Computed values

tetragonal MgTaN2 (magnesium tantalum nitride) [I4_1/amd], oxygen substituting for nitrogen, 1 in 16 / HSE06 / electronic DOS in a window of about ±0.4 eV centered on the Fermi energy: 0.127 states/eV per atom
triclinic Al7As4P3 [P1], neutral hydrogen interstitial defect, 28-atom cell / TASK / calculated maximum gap around the Fermi energy: 2.023 eV / calculated HOMO-LUMO energy gap ΔEHL: 0.000 eV
HfTa2AlC2 [P63/mmc] / r2SCAN / electronic DOS in a window of about ±0.4 eV centered on the Fermi energy: 0.261 states/eV per atom
Cs3Rb2CuSb2 [R-3m], (10-10) surface, 9.0 Å film / HISS (remark: doubtful: the gap is so narrow that the bands may be crossed or inverted) / calculated direct band gap: 0.203 eV
hexagonal Ti6ZnTe2 (titanium zinc telluride) [P-62m] / PBEsol / elastic stiffness c33: 169.6 GPa / elastic stiffness c44: 55.13 GPa / ν (Hill average): 0.316 / longitudinal sound speed in the polycrystalline material: 5.479 km/s / shear sound speed (polycrystalline): 2.843 km/s / Debye temperature from elastic constants: 365.4 K
Zr3SnN [Cmcm], Ge substituting for Sn, 1 in 6 / r2SCAN / electronic DOS in a window of about ±0.4 eV centered on the Fermi energy: 0.454 states/eV per atom
rhombohedral InCrO3 (indium chromium oxide) [R-3], neutral indium on the chromium site, 40-atom cell / r²SCAN+rVV10 / net spin magnetisation per cell: 21 μ_B / maximum spin magnetic moment on a single atom: 2.585 μ_B
Co4AgAl5 [P4/mmm] / r2SCAN / V/N: 12 Å3/atom
CuGeSiP3 [Cm], (010) surface, 7.5 Å film / HSE06 / calculated VBM–CBM gap: 0.6 eV
double perovskite In2MnNiO6(010) surface, 5.3 Å film / PBEsol+U / EA: 5.2 eV
monoclinic Mo2ReS5Te [Cm] / r²SCAN+D3(BJ) / electronic DOS in a window of about ±0.4 eV centered on the Fermi energy: 0.315 states/eV per atom
monoclinic Fe-Ni compound Fe3Ni7(100) surface [C2/m], 12.4 Å film / PBEsol / surface energy γ: 2.7 J/m^2
monoclinic NbWPd2Si2 (niobium tungsten palladium silicide) [P2_1/m], (010) surface plane, 5.5 Å film / HSE06 / calculated VBM–CBM gap: 0.0 eV
AgCd2InSe4 [I-42m] / HISS+SOC / calculated maximum gap around the Fermi energy: 1.528 eV / calculated HOMO-LUMO energy gap ΔEHL: 1.528 eV
rhombohedral ordered Ta0.5Nb0.5C(11-20) surface [R3m], 9.3 Å film / PBEsol / surface energy γ: 3.7 J/m^2
rhombohedral Pd-Ni-Au compound Pd2NiAu(10-10) surface [R-3m], 4.8 Å film / HISS (remark: doubtful: it includes the strain energy of another functional's geometry) / surface energy γ: 1.5 J/m^2